Calculated properties

rev-vdW-DF2 predicts that interstitial P in the subsurface of Si-terminated TaSi2(10-12) (areal phosphorus concentration 1.0 nm⁻², lowest-energy configuration with the atom in the first 2.15 Å below the surface) (remark: a host atom moved far off its site; metastable, as a structure with a displaced host atom lies over 1 eV lower) has a frozen-host frequency of the lowest-lying of the three vibrational modes of the phosphorus atom of 239 cm^-1, a middle of three vibrational eigenfrequencies with only the P atom free to move of 320 cm^-1 and a P vibrational frequency (highest of three modes, frozen lattice) of 470 cm^-1. DFT-r2SCAN predicts that La on Hf's site next to a vacancy of O in HfZrO4 [Pc] (polar orthorhombic phase, Hf and Zr in alternate (001) planes, charge -3, on the O site with 2 Hf at 2.04 to 2.13 Å and 1 Zr at 2.17 Å, atom: Hf with 6 O at 2.07 to 2.30 Å, 2.1 Å from the defect) (remark: the vacancy's electrons may be shared out unevenly) has a ground-state partial charge on hafnium from Bader analysis of 1.99 e and a shift in the QTAIM atomic charge of Hf from its value in the defect-free crystal of -0.67 e. optB88-vdW//rev-vdW-DF2 gives the reaction Ru(chd)* → Ru(cyclo[CH2CHCHCHCHCH])* + H* on Ru(10-15) precovered with 13.3 O per nm² (1.35 nm² cell, chd: 1,3-cyclohexadiene) (remark: the same calculation in rev-vdW-DF2 missed its lab check on clean surfaces' barriers; the layer rearranges into a higher form than its reference, and a lower one may exist; the barrier may be too high, as the path starts above the reactants' lowest state; the search may have missed a lower arrangement of the layer; the barrier may be too low, as DFT didn't follow the whole path) a barrier height from the adsorbed reactant to the transition state of 0.91 eV and a transition-state energy relative to the separately adsorbed products of 0.14 eV. DFT-PBEsol gives cubic nickel [Fm-3m] (under uniaxial tension along [211], all other stress components relaxed) a σ_true (tension, ε = 1%) of 2.92 GPa, a σ_true (tension, ε = 2.5%) of 6.94 GPa, a σ_true (tension, ε = 5%) of 12.7 GPa and a σ_true (tension, ε = 7.5%) of 17.3 GPa. RPBE on r²SCAN+rVV10 geometries predicts that a shorted capacitor of wurtzite Al0.67Sc0.33N (0001) between Mo(110) electrodes (8 cation planes thick, ordered alloy with zigzag chains of the rarer cation, bcc Mo strained to fit the film, abrupt single-domain model, with W in place of the metal of the electrode's first plane at its top interface, polarized toward the top interface) (remark: not checked against measurements) has an Ez in the film (+z along the out-of-plane polarization) of 2.2 MV/cm. rev-vdW-DF2 predicts that a bilayer of GaSe-type GaInS2 (S-In-Ga-S from the bottom) on SnSe2 in AbC CaaC stacking (stacking notation starts at the bottom, capitals mark anions, common in-plane lattice imposed on the layers) (remark: not checked against measurements) has a change in electrostatic potential from the bottom vacuum to the top vacuum of 276.6 mV. r²SCAN molecular dynamics gives one impact of a neutral 35 eV Ar atom on initially bare Si(100), with buckled dimers (p(2×2)), after adding 10.2 Cl per nm² (incident along the normal, on a line that passes 1.55 Å from Cl 0.7 Å below the top and 1.81 Å from Cl 1.9 Å below the top, slab at 0 K, depths below the host's highest atom, negative above it) (remark: one trajectory, not a mean) a projectile's kinetic energy 33.6 fs into the simulation of 19.75 eV, a projectile's kinetic energy 36.3 fs into the simulation of 17.75 eV, a projectile's kinetic energy 79.3 fs into the simulation of 12.64 eV, a projectile's kinetic energy 270.3 fs into the simulation of 0.30 eV, a projectile's kinetic energy 495.3 fs into the simulation of 1.18 eV and a projectile's kinetic energy 648.3 fs into the simulation of 1.29 eV. rev-vdW-DF2//r²SCAN+rVV10 gives the ligand transfer F* + HI → I* + HF, which hands I to a top Zn atom (originally bonded to 4 F and 1 O) on fluorinated w-ZnO(10-10) (11.9 F/nm²) (periodic surface cell, 1.34 nm² in area) (remark: not checked against measurements; the surface is metastable, as it has a lower form) a ΔE_min of the bound states found relative to the separated reactants of -1.30 eV and an energy of the separated products relative to the most strongly bound state found of 0.46 eV. PBE0-D3(BJ) on r²SCAN+rVV10 geometries gives the reaction Si-C + H2S → Si-SH + H-C of one molecule with one Si-C bond in a-SiC:H with 42 at.% H (modeled as Si40C44H60) (3 typical bonds, averaged) (remark: barely checked against measurements; the glass is a bond-switching model; probably about 0.2 eV too low, to judge by coupled cluster on molecules; many such bonds gave no path) a ΔE‡ (relative to the separated gas molecule and glass) of 3.07 eV and an activation barrier ΔE‡ referenced to the molecule's most stable precursor state at the bond of 3.00 eV. DFT-r2SCAN gives O GB diffusion in fcc Cu (along the Σ7 (321)[-111] symmetric tilt GB) (remark: this method missed its lab check) an E(substitutional O) − E(most stable O state there) of 0.12 eV and an energy of interstitial O above the most favourable O configuration there of 0.00 eV. DFT-r2SCAN gives amorphous Ga2O3 containing an Cl_i defect (site where it relaxes to chloride at q = -1, with Cl–Ga bonds of 2.37 and 2.46 Å, Fermi level at the CBM, referenced to ½Cl2) (remark: a learned potential made the glass; not checked against measurements; one site in one model; includes a lasting rearrangement of the glass) a formation energy in charge state -1 of -1.39 eV. DFT-r2SCAN gives Ti substituting for Mo at the (211) twin boundary in C11b MoSi2 (substituting on the most compressed Mo site, one solute atom per 0.85 nm²) (remark: not checked against measurements) a segregation energy E_seg (zero: solute substituting in bulk MoSi2, negative: bound) of -0.16 eV. PBE0-D3(BJ)//ωB97X-D3(BJ) gives the gas-phase reaction Si(CH3)2(N(CH3)2)2 + Si(NH2)(OSiH3)3 → Si(CH3)2(NH2)(N(CH3)2) + Si(OSiH3)3(N(CH3)2) (second reactant: a molecular model of an amino group on oxide; surface modeled: silicon oxynitride) (remark: not checked against measurements; part of the path wasn't followed, so the barrier may be higher) an enthalpy of activation at 298 K measured from the separated reactants along the singlet path of 88.1 kJ/mol. r²SCAN+rVV10 gives the reaction N-H* + AlMeCl2 → N-AlCl2* + CH4 (first ligand exchange) on β-Si3N4(0001) slab with 6.0 NH2 and 6.0 NH surface sites per nm² (simulation box cross-sectional area: 1.50 nm2) a length of the newly formed Al–N bond in the product of 1.74 Å. DFT-r2SCAN gives an O atom (bonded to 3 Ga; 2.45 Å from the defect) at an O vacancy holding one H (charge -1; as H on metal; the missing O was bonded to 4 Ga; nearest metals Ga at 1.4 Å, Ga at 1.8 Å, Ga at 2.3 Å, Ga at 2.5 Å and Ga at 3.3 Å) in amorphous indium-gallium oxide (1:5 In:Ga) (remark: not checked against measurements; a learned potential made the glass; it may ionize in a larger cell; metals trap two of the electrons, and in HSE06 such forms are almost never as stable as charge +1; without the cell's charged background, about 0.2 eV higher per unit of positive charge; with the core hole its sign may differ) an O 1s BE shift (initial state only) vs. mean O BE of the defect-free film of -0.46 eV and an initial-state O 1s core-level shift (CLS) from the same atom's binding energy in the pristine structure of -0.24 eV. DFT-r2SCAN gives N on S's site next to Nb on Mo's site in 2H-MoS2 [P63/mmc] (2H polytype, at the measured lattice, charge -1, Cs symmetry, atom: the defect's N, with 2 Mo and 1 Nb as neighbours) a single-atom spring constant k_max along the stiffest direction with all other atoms clamped of 16.7 eV/Å², an on-site IFC (intermediate axis, other atoms fixed) of 16.0 eV/Å² and a self-force constant along the softest principal axis with the rest of the lattice frozen of 14.0 eV/Å². PBEsol on HSE06 geometries predicts that the Ga_In-Mo_In associate in c-diindium trioxide (charge +1, spin 1, on the In site with 6 O at a mean 2.18 Å and the In site with 6 O at a mean 2.19 Å, about C1 symmetry, nucleus: Ga with 6 O at 2.00 to 2.24 Å, part of the defect, 3.35 Å from the atom with the most spin) (remark: not a gapped ground state in this method; the isotropic part lacks core polarization) has an isotropic hf interaction constant a of ⁶⁹Ga of 122 MHz and a ⁶⁹Ga anisotropic hyperfine parameter b (A∥ = a + 2b) of 1.31 MHz. r²SCAN-D4/SMD//B3LYP-D4 predicts that the aqueous reaction H3PO4 + W(O)2(OH)(NHW(O)2(OH)) → W(O)2(OH)(OP(O)(OH)2) + W(O)2(OH)(NH2) (undissociated molecules at 1 mol/L in pure water, no explicit solvent) (remark: checked against only a few measurements) has a Gibbs free energy of reaction at 25 °C of -41.3 kJ/mol. r²SCAN+rVV10 gives the reaction O-GaCl2* + Sb(SiMe3)3 → O-GaCl(Sb(SiMe3)2)* + SiMe3Cl (ligand swap with a co-reactant; following O-H* + GaCl3 → O-GaCl2* + HCl; the grafted Ga is bonded to one O and one OH of the surface) on low-cristobalite SiO2(101) with 4.9 single silanol groups per square nanometre (slab model with a 1.63 nm² lateral cell) a zero-point vibrational contribution to the activation energy out of the adsorbed precursor state of -0.01 eV, a zero-point energy correction to the transition-state energy relative to the separated reactants of -0.02 eV, a ZPE(adsorbed state before reaction) − ZPE(separated reactants) of -0.01 eV and a zero-point vibrational energy (ZPVE) correction to the reaction energy between separated reactants and separated products of -0.01 eV. DFT-PBEsol predicts that the band of the O-C stretch of CH2 bonded to two Mo and O (one mode per cell) at the reacting site after the step OMe* → H2C=O* + H* (earlier: OMe is adsorbed alone) on bare Mo(110) (1.1 nm² cell) (remark: the product may have lower forms) has an avg. bond length (stretching bonds) of 1.426 Å. DFT-PBEsol gives perovskite SrTiO3 with 6 Ca for Sr and 6 Hf for Ti in 8 formula units (one quasi-random cell, stress-free, space group P1) (remark: not checked against measurements) a lowest Γ-point optical phonon frequency (40-atom cell, no LO-TO splitting) of 68 cm^-1 and a maximum optical phonon frequency at Γ (40-atom cell, LO–TO splitting neglected) of 809 cm^-1. PBE0-D3(BJ) on r²SCAN+rVV10 geometries predicts that the reaction Si-OH + CH3OH → Si-OCH3 + H2O of one molecule with one Si-OH bond in amorphous Si36O75H6 cell representing SiO2 with one OH per six silicon atoms (for a single site chosen for its low-energy transition state, bond length 1.61 Å, the Si under attack bound to 4 O and the departing O to 1 H and 1 Si at 120° to that bond) (remark: barely checked against measurements; the glass is a bond-switching model; probably about 0.2 eV too low, to judge by coupled cluster on molecules) has a ΔE‡ (relative to the separated gas molecule and glass) of 0.59 eV and an activation barrier ΔE‡ referenced to the molecule's most stable precursor state at the bond of 0.93 eV. rev-vdW-DF2 predicts that atomic H on Si-terminated CoSi2(111) with 6.1 H per nm² preadsorbed (slab area 1.49 × 10⁻¹⁴ cm² per cell) has a nearest-neighbour H_ads–Si_surf distance of 1.51 Å. PBE0-D3(BJ)/SMD//B3LYP-D4 gives the aqueous cleavage of the Si-Si bond of Si(OH)-Si at a corner of a ten-atom cage cut from silicon and capped with H, as on a (111) face (a cluster model of silicon) by water (helped by H3PO4) (associative pathway, 3 additional explicit waters, etchant concentration 1 mol/L) (remark: this method missed its lab check; no saddle was found, so a constrained structure stands in for it; in ωB97M-V/SMD it lies below a neighboring minimum, so is no barrier from that side) a Gibbs free energy of TS2 (Si–Si bond cleavage) relative to the separated reactants at 25 °C of 97.6 kJ/mol. DFT-r2SCAN predicts that the oxygen vacancy near the interface between Al2O3 and In-terminated InAs(001) (1.1 Å into the amorphous Al2O3 from interface 2, the lower cation-terminated (001) face of InAs against Al2O3, at a site bonded to 2 Al + 1 In) (remark: one site in one model; one charge is only metastable; not converged with the cell's size; the same calculation in HSE06 missed its lab check) has a thermodynamic charge-state transition energy (+1/0) from the valence band top of InAs of 0.25 eV. HSE06 on r²SCAN geometries gives an O atom (bonded to 2 In and 1 Ga at 1.88 to 2.11 Å) in amorphous multicomponent oxide with In, Ga and Zn cations in a mole ratio of 3:2:1 (melt-quench model no. 7, without defects) (remark: such values missed their lab check; a learned potential made the glass) a ¹⁷O quadrupolar coupling constant C_Q of 5.29 MHz. DFT-HSE06 predicts that the point defect Au_Ti in antiferrodistortive strontium titanium trioxide (charge -2, spin 1/2, about C1 symmetry, nucleus: O with 1 Ti at 1.75 Å, 1 Au at 2.31 Å and 3 Sr at 2.45 to 3.08 Å, 2.31 Å from the atom with the most spin) (remark: this charge is never the stable one; some of the distortion may be the host's own) has an integrated p spin density inside the atomic PAW sphere of -0.001 electrons. DFT-PBEsol gives Ag diffusion along the Cu(111)/β-Si3N4(0001) coincidence interface (9:1 coincidence cell, rotation angle 0°, Si3N4 strained by -0.3% and -0.3%) (remark: the same calculation in r2SCAN missed its lab check; an idealized interface) an E(substitutional Ag) − E(most stable Ag state there) of 0.00 eV, an energy of the Ag_Cu–v_Cu pair above the most favourable Ag configuration there of 0.54 eV and an energy of interstitial or interstitialcy Ag above the most favourable Ag configuration there of 0.54 eV. rev-vdW-DF2 gives the band of the bend of OH bonded to two Zr (mixed with the rock of CH3 bonded to Si; the lower in wavenumber of 2 such; 3 modes per cell) at the reacting site after the step O-H* + SiMe3(NMe2) → O-SiMe3* + HNMe2 on hydroxylated m-ZrO2(001) (7.5 μ-OH per nm²) (computational cell 1.1 nm² in area) (remark: not checked against measurements; the product may have lower forms; less sure, as it couples to atoms that were held) a per-cell infrared absorption intensity for light polarized normal to the surface of 20 km/mol. rev-vdW-DF2 gives the band of the C-H stretch of CH bonded to two C and Rh (the lower in wavenumber of 2 such; one mode per cell) at the reacting site before the step C5H5* + H* → CpH (earlier: CpH dissociates at a bond to H) on bare rhodium (111) substrate (computational cell 1.0 nm² in area) (remark: such values missed their lab check in r2SCAN+rVV10) a harmonic frequency of 3034 cm^-1. optB86b-vdW on r²SCAN geometries predicts that Re diffusing by the vacancy mechanism in cubic trimolybdenum silicide [Pm-3n] (at a Mo lattice site with a paired Mo vacancy, rich limits bounded by the pure elements or by spontaneously forming vacancies, no competing compounds included) (remark: the same calculation in r2SCAN missed its lab check; diffusion in real samples may be far faster) has a Q with thermal equilibrium vacancies (Mo-rich limit) of 4.88 eV and a Q with thermal equilibrium vacancies (Si-rich limit) of 4.48 eV. DFT-HSE06 gives the point defect Hg_Ge in germanium (at the measured lattice, charge 0, spin 1, about C3v symmetry, nucleus: Ge with 4 Ge at 2.44 to 2.46 Å, 4.01 Å from the atom with the most spin, mean of 6 alike) (remark: the ground state is unsure; probably depends on the cell's size; sensitive to the k-mesh; the isotropic part lacks core polarization) an isotropic ⁷³Ge hyperfine constant of -0.38 MHz and a b(⁷³Ge) (hyperfine tensor with A∥ = a + 2b) of -1.03 MHz.